Computed values

compound, space group, functional, result
In2Ti5N4, P-3m1, DFT (r2SCAN), calculated density 6.38 g/cc; cohesive energy E_c 5.74 eV/atom; electronic DOS g(E_F) 0.614 per eV per atom
BeCrO4 (beryllium chromate), I-4, hybrid DFT (HSE06), computed energy gap 4.09 eV